Computed values

Calculations on an In atom (with a share of the trapped electrons; neighbours O at 2.10, 2.14, 2.17 and 2.38 Å; nearest metal In at 2.80 Å; 2.7 Å from the defect) at interstitial H (charge -1; as a hydroxyl; nearest metals Zn at 2.2 Å, Ga at 2.4 Å, Ga at 2.6 Å, In at 2.7 Å and Ga at 3.1 Å) in amorphous InGaZnO4 with HSE06 on r2SCAN geometries (remark: such values missed their lab check, which had only other elements; a learned potential made the glass; the structure isn't a minimum in HSE06; metals trap two of the electrons, and in HSE06 such forms are almost never as stable as charge +1; includes a lasting rearrangement of the glass) yield a ¹¹⁵In quadrupole coupling C_Q (eQV_zz/h) of -280 MHz and an asymmetry η_Q of the quadrupole coupling tensor of 0.27.